{"formula": "Zn-Sn-In-O glass (cation ratio Zn:Sn:In = 38:34:28)", "xc": "r2SCAN+rVV10", "remark": "a learned potential made the glass", "ρ [g/cm³]": 6.379, "Young's modulus [GPa]": 110, "average cation coordination number": 5.23, "mean bond length ⟨d⟩ [angstrom]": 2.074, "ΔEf [eV atom⁻¹]": -1.71}
{"formula": "Ge–S glass (15 at.% Ge and 85 at.% S)", "xc": "r2SCAN+rVV10", "remark": "a learned potential made the glass", "ρ [g/cm³]": 2.319, "Young's modulus [GPa]": 10.5, "average coordination number": 2.30, "mean bond length ⟨d⟩ [angstrom]": 2.154, "ΔEf [eV atom⁻¹]": -0.0786}
{"formula": "tantalum aluminum oxide glass (Al/(Ta+Al) = 0.23)", "xc": "r2SCAN+rVV10", "remark": "a learned potential made the glass", "ρ [g/cm³]": 6.703, "Young's modulus [GPa]": 87.0, "average cation coordination number": 5.24, "mean bond length ⟨d⟩ [angstrom]": 1.918, "ΔEf [eV atom⁻¹]": -3.05}
{"formula": "Si–Se glass (15 at.% Si and 85 at.% Se)", "xc": "r2SCAN+rVV10", "remark": "a learned potential made the glass", "ρ [g/cm³]": 3.789, "Young's modulus [GPa]": 11.3, "average coordination number": 2.30, "mean bond length ⟨d⟩ [angstrom]": 2.324, "ΔEf [eV atom⁻¹]": -0.135}
{"formula": "Ge–Te–Se glass (7 at.% Ge, 77 at.% Te and 16 at.% Se)", "xc": "r2SCAN+rVV10", "remark": "a learned potential made the glass", "ρ [g/cm³]": 5.427, "Young's modulus [GPa]": 17.9, "average coordination number": 2.29, "mean bond length ⟨d⟩ [angstrom]": 2.713, "ΔEf [eV atom⁻¹]": 0.0710}
{"formula": "In-Zn-Sn-O glass (cation ratio In:Zn:Sn = 50:28:22)", "xc": "r2SCAN+rVV10", "remark": "a learned potential made the glass", "ρ [g/cm³]": 6.550, "Young's modulus [GPa]": 103, "average cation coordination number": 5.31, "mean bond length ⟨d⟩ [angstrom]": 2.103, "ΔEf [eV atom⁻¹]": -1.72}
{"formula": "indium tin silicon oxide glass (Sn/(In+Sn+Si) = 0.12, Si/(In+Sn+Si) = 0.05)", "xc": "r2SCAN+rVV10", "remark": "a learned potential made the glass", "ρ [g/cm³]": 6.699, "Young's modulus [GPa]": 115, "average cation coordination number": 5.64, "mean bond length ⟨d⟩ [angstrom]": 2.135, "ΔEf [eV atom⁻¹]": -1.86}
{"formula": "Ge–Sb–Te–Se glass (41 at.% Ge, 19 at.% Sb, 27 at.% Te and 13 at.% Se)", "xc": "r2SCAN+rVV10", "remark": "a learned potential made the glass", "ρ [g/cm³]": 5.439, "Young's modulus [GPa]": 29.5, "average coordination number": 3.11, "mean bond length ⟨d⟩ [angstrom]": 2.650, "ΔEf [eV atom⁻¹]": 0.0347}
{"formula": "Co–Ta–Si glass (67 at.% Co, 19 at.% Ta and 14 at.% Si)", "xc": "r2SCAN", "remark": "a learned potential made the glass", "ρ [g/cm³]": 10.65, "average coordination number": 12.4, "mean bond length ⟨d⟩ [angstrom]": 2.585, "ΔEf [eV atom⁻¹]": -0.0967}
{"formula": "(Hf₀.₆₅Zr₀.₃₅)O₂ glass", "xc": "r2SCAN+rVV10", "remark": "a learned potential made the glass", "ρ [g/cm³]": 7.969, "Young's modulus [GPa]": 141, "average cation coordination number": 6.32, "mean bond length ⟨d⟩ [angstrom]": 2.110, "ΔEf [eV atom⁻¹]": -3.69}
{"formula": "HfSiTiBaOx glass (Hf:Si:Ti:Ba = 60:21:10:9)", "xc": "r2SCAN+rVV10", "remark": "a learned potential made the glass", "ρ [g/cm³]": 6.869, "Young's modulus [GPa]": 108, "average cation coordination number": 5.90, "mean bond length ⟨d⟩ [angstrom]": 2.115, "ΔEf [eV atom⁻¹]": -3.49}
{"formula": "Sn-Zn-In-O glass (cation ratio Sn:Zn:In = 53:30:17)", "xc": "r2SCAN+rVV10", "remark": "a learned potential made the glass", "ρ [g/cm³]": 6.448, "Young's modulus [GPa]": 111, "average cation coordination number": 5.39, "mean bond length ⟨d⟩ [angstrom]": 2.064, "ΔEf [eV atom⁻¹]": -1.72}
{"formula": "amorphous Ge14Sb9Se77", "xc": "a learned potential", "ρ [g/cm³]": 4.300, "atomic number density [atoms/nm³]": 31.61}
{"formula": "amorphous Si59B21Al20 oxynitride with 33% N", "xc": "r2SCAN+rVV10", "remark": "a learned potential made the glass", "ρ [g/cm³]": 2.546, "Young's modulus [GPa]": 111, "average cation coordination number": 3.76, "mean bond length ⟨d⟩ [angstrom]": 1.652, "ΔEf [eV atom⁻¹]": -2.21}
{"formula": "amorphous Sn71In29 oxide", "xc": "r2SCAN+rVV10", "remark": "a learned potential made the glass", "ρ [g/cm³]": 6.746, "Young's modulus [GPa]": 127, "average cation coordination number": 5.90, "mean bond length ⟨d⟩ [angstrom]": 2.097, "ΔEf [eV atom⁻¹]": -1.76}
{"formula": "In-Zn-Sn-O glass (cation ratio In:Zn:Sn = 45:32:23)", "xc": "r2SCAN+rVV10", "remark": "a learned potential made the glass", "ρ [g/cm³]": 6.456, "Young's modulus [GPa]": 101, "average cation coordination number": 5.23, "mean bond length ⟨d⟩ [angstrom]": 2.090, "ΔEf [eV atom⁻¹]": -1.71}